DFT results

Q: What does r²SCAN give for Hf3PtAu2Zn3 (#189)?
A: The volume-normalised absorption cross-section of a small spherical particle in water over 400–700 nm is 16 μm²/μm³ and the volume-normalised absorption cross-section of a small spherical particle in water over 700–1350 nm is 5.7 μm²/μm³.

Task: estimate the r²SCAN result for YScCu4 (#71).
Answer: volume-normalised absorption cross-section of a small spherical particle in water over 400–700 nm 27 μm²/μm³ and volume-normalised absorption cross-section of a small spherical particle in water over 700–1350 nm 3.2 μm²/μm³

Task: estimate the r²SCAN result for Ca4Hg3Cd (#166).
Answer: volume-normalised absorption cross-section of a small spherical particle in water over 400–700 nm 39 μm²/μm³ and volume-normalised absorption cross-section of a small spherical particle in water over 700–1350 nm 5.0 μm²/μm³

Q: What does r2SCAN+rVV10 give for Pt2Te2Se (#166)?
A: The volume-normalised absorption cross-section of a small spherical particle in water over 400–700 nm is 16 μm²/μm³ and the volume-normalised absorption cross-section of a small spherical particle in water over 700–1350 nm is 3.5 μm²/μm³.

Task: estimate the r²SCAN result for Ta2AuZn (#99).
Answer: volume-normalised absorption cross-section of a small spherical particle in water over 400–700 nm 15 μm²/μm³ and volume-normalised absorption cross-section of a small spherical particle in water over 700–1350 nm 4.4 μm²/μm³

Q: What does r²SCAN give for Sr2Ag4Sn3Ge (#115)?
A: The volume-normalised absorption cross-section of a small spherical particle in water over 400–700 nm is 28 μm²/μm³ and the volume-normalised absorption cross-section of a small spherical particle in water over 700–1350 nm is 5.0 μm²/μm³.

Q: What does r²SCAN give for NiAgAs2 (#164)?
A: The volume-normalised absorption cross-section of a small spherical particle in water over 400–700 nm is 16 μm²/μm³ and the volume-normalised absorption cross-section of a small spherical particle in water over 700–1350 nm is 4.4 μm²/μm³.

Q: What does r²SCAN give for SrPdPtSn2 (#119)?
A: The volume-normalised absorption cross-section of a small spherical particle in water over 400–700 nm is 28 μm²/μm³ and the volume-normalised absorption cross-section of a small spherical particle in water over 700–1350 nm is 7.6 μm²/μm³.

Q: What does r²SCAN give for BaAg3In4 (P4/mmm)?
A: The volume-normalised absorption cross-section of a small spherical particle in water over 400–700 nm is 18 μm²/μm³ and the volume-normalised absorption cross-section of a small spherical particle in water over 700–1350 nm is 3.1 μm²/μm³.

Task: estimate the r²SCAN result for SrRuIn4 (Cmcm).
Answer: volume-normalised absorption cross-section of a small spherical particle in water over 400–700 nm 19 μm²/μm³ and volume-normalised absorption cross-section of a small spherical particle in water over 700–1350 nm 5.0 μm²/μm³

Task: estimate the r²SCAN result for IrAl3 (#194).
Answer: volume-normalised absorption cross-section of a small spherical particle in water over 400–700 nm 8.1 μm²/μm³ and volume-normalised absorption cross-section of a small spherical particle in water over 700–1350 nm 5.3 μm²/μm³

Task: estimate the r²SCAN result for Ca3Cu8Ga3 (C2/m).
Answer: volume-normalised absorption cross-section of a small spherical particle in water over 400–700 nm 23 μm²/μm³ and volume-normalised absorption cross-section of a small spherical particle in water over 700–1350 nm 4.0 μm²/μm³